Computed values

Crystal, Symmetry, Case, Functional, Remark, Result
"amorphous multicomponent oxide with In, Ga and Zn cations in a mole ratio of 5:1:3", -, "In atom (bonded to 5 O at 2.03 to 2.25 Å), defect-free, melt-quenched sample 4", r2SCAN with semicore states, "such values missed their lab check, which had only other elements; a learned potential made the glass", C_Q (e²qQ/h) of ¹¹⁵In -325 MHz
a-Si3N4 slab terminated by NH2 (4.3 nm⁻²) and NH (4.3 nm⁻²), -, "tricarbonyl(1,3-cyclohexadiene)ruthenium adsorbed on a full inhibitor layer of acetic acid (bound by AcOH + NH2* → C2H3O2* + NH3; 4.3 per nm²), less one molecule per cell,, A = 1.16 nm² per cell", transition-state theory on rev-vdW-DF2//r2SCAN+rVV10, not checked against measurements; one patch of a glass that a learned potential made; the slab has a lower form; with estimated vibrations, activation energy for molecular desorption from the Arrhenius equation at 250 °C 0.53 eV; base-10 logarithm of the rate constant for desorption of the intact molecule in s⁻¹ at 150 °C 11.7; base-10 logarithm of the rate constant for desorption of the intact molecule in s⁻¹ at 250 °C 13.0
nickel atom replacing selenium in a free-standing 1T-PtSe2 monolayer, -, -, dielectric-dependent range-separated hybrid r2SCAN, such values missed their lab check, transition level ε(+/0) measured from the VBM 0.36 eV; transition level ε(+/0) measured down from the CBM 2.11 eV; ε(+1/0) − E_vac -6.08 eV; transition level ε(0/-) measured from the VBM 1.98 eV; transition level ε(0/-) measured down from the CBM 0.49 eV; ε(0/-1) − E_vac -4.46 eV
PtAl2, Fm-3m, "(311) surface, outer planes as cut: Al/Al/Pt/Al at depths of 0.0/0.9/1.3/1.8 Å", optB88-vdW//rev-vdW-DF2, not checked against measurements, WF 4.23 eV
gas-phase dissociative electron attachment e⁻ + GaH2(SMe) → GaH(SMe) + H⁻, -, -, ωB97M-V//ωB97X-D3(BJ), not checked against measurements, reaction threshold energy from thermochemistry at 0 K 2.61 eV
a-Al2O3 (7.2 OH/nm²), -, "reaction [C2H3O2]* + Mo(CO)6 → [C2H3O2]Mo(CO)5* + CO at a full inhibitor layer of acetic acid (bound by AcOH + OH* → C2H3O2* + H2O; 5.4 per nm²), less one molecule per cell,, 1.11 nm² slab cell, gas phase at 10 Pa", transition-state theory on ωB97M-V//r2SCAN+rVV10, not checked against measurements; one patch of a glass that a learned potential made; the reference layer relaxed to a lower form; the slab has a lower form; with estimated vibrations, "log10 of the site-normalised net rate (s⁻¹) at 150 °C, parallel reactions not considered -7.4; log10 of the site-normalised net rate (s⁻¹) at 250 °C, parallel reactions not considered -6.1; log10 of the site-normalised net rate (s⁻¹) at 350 °C, parallel reactions not considered -5.1"
otherwise Cl-saturated Ge(001)(2×1), -, "reaction Si2H6(g) → SiH3* + SiH3* (dissociative adsorption) at the two atoms of one dimer (bare Ge and bare Ge), A = 2.56 nm² per surface cell", transition-state theory on r2SCAN+rVV10, this method missed its lab check on barriers; the saddle may be that of another motion, "log10(rate/s⁻¹) per free site from the gas at 1 Torr, 300 °C 4.3; log10(rate/s⁻¹) per free site from the gas at 1 Torr, 400 °C 4.0; log10(rate/s⁻¹) per free site from the gas at 1 Torr, 500 °C 3.7; log10(k/s⁻¹) from the adsorbed state at 300 °C 7.9; log10(k/s⁻¹) from the adsorbed state at 400 °C 8.7; log10(k/s⁻¹) from the adsorbed state at 500 °C 9.2"
reaction Ru(C6H6)(chd)* → Ru(C6H6)* + chd* on Ru(0001) precovered with 7.5 NH per nm², -, "1.59 nm² cell, chd: 1,3-cyclohexadiene", rev-vdW-DF2, this method missed its lab check on clean surfaces' barriers; the clean surface's value is doubtful; DFT didn't follow the whole path; it binds differently on the clean surface, "change in transition-state energy from the clean surface, with both energies relative to the gas 1.65 eV"
"aqueous conversion of [Ce(HO2)2(OH)(H2O)4] (roughly square antiprismatic, doublet, ligand bound by 2 O and 1 OH, protonated at O and coordinated O) to [Ce(HO2)2(OH)(H2O)] (trigonal prismatic, doublet, ligand bound by 2 O and 2 OH, protonated at coordinated O ×2)", -, "balanced by liquid water; ligand, in any protonation state: peroxide", LC-ωPBE-D3(BJ)/SMD//B3LYP-D4 with no outer waters, not checked against measurements, "standard Gibbs energy change (ΔG°, 25 °C) -27.1 kJ/mol"
polar orthorhombic (Pca21) HfO2 with Gd on 3.12% of the cation sites and Ta on 3.12% of the cation sites, -, "stress-free, one quasi-random Hf30GdTaO64 cell, uniform polarization reversal with the polar and spacer layers swapping roles", r2SCAN, not checked against measurements, "ΔE(reversed − initial), same dopant site occupancy 0.4 meV per formula unit; P_s = ΔP/2 along the c axis 51.7 μC/cm²"
SiH3(NMe2) adsorbed on amorphous HfO2 with 6.7 F per nm², -, "coverage 0.84 per nm², intact", r2SCAN+rVV10, "not checked against measurements; one small patch, and a learned potential made the glass; the surface is metastable, as it has a lower form", "adsorption energy, negative when adsorption is favourable -1.35 eV"
Si-rich a-SiN:H with 13 at.% H (Si52N56H16 model), -, "reaction Si-N + NH3 → Si-NH2 + H-N of one molecule with one Si-N bond, for one representative 1.75 Å Si–N bond, attacked Si coordinated by 4 N, leaving N by 3 Si, at 118° and 127° to the breaking bond", PBE0-D3(BJ) on r2SCAN+rVV10 geometries, the glass is a bond-switching model; the attacked bond doesn't fully break; a higher saddle may lie on the way, computed electronic gap of the cell at k = 0 in the transition state (TS) 4.04 eV
wurtzite GaN with Ca on 8.33% of the cation sites and Ti on 8.33% of the cation sites, -, "(0001) film at +2% biaxial strain, one quasi-random Ga40Ca4Ti4N48 cell", r2SCAN, the same calculation in r2SCAN+rVV10 missed its lab check, ε_∞ perpendicular to c 5.90; optical dielectric constant along the c-axis 6.03
Ir, Fm-3m, "N trapped at a vacancy, vacancies in equilibrium, under 1 bar of N2, if no compound forms", r2SCAN, not checked against measurements, base-10 logarithm of the solid solubility of nitrogen at 100 °C in atoms per matrix atom -54.6; base-10 logarithm of the solid solubility of nitrogen at 400 °C in atoms per matrix atom -31.8; base-10 logarithm of the solid solubility of nitrogen at 800 °C in atoms per matrix atom -21.2
gas-phase dissociative electron attachment e⁻ + ZrMe → Zr⁻ + CH3, -, -, PBE0-D3(BJ)//ωB97X-D3(BJ), not checked against measurements; a ground state's spin is unsure; an atom's spin-orbit lowering may be too small, reaction threshold energy from thermochemistry at 0 K 2.14 eV
gas-phase dissociative electron attachment e⁻ + GeMe(vinyl) → GeMe⁻ + C2H3, -, -, ωB97M-V//ωB97X-D3(BJ), not checked against measurements, reaction threshold energy from thermochemistry at 0 K 2.47 eV